With hybrid DFT (HSE06), we obtain for Y2S2Se in C2 an energy relative to the Immm order of 18.78 meV/atom.
With hybrid DFT (HSE06), we obtain for Ba2SrO3 in C2/m (C2/m order) an energy relative to the Immm order of -0.327 meV/atom.
Calculations on HfSn2SiO8 in Pmmn with r2SCAN-L (remark: doubtful: it includes the strain energy of another functional's geometry) yield an energy relative to the Immm order of -21.18 meV/atom.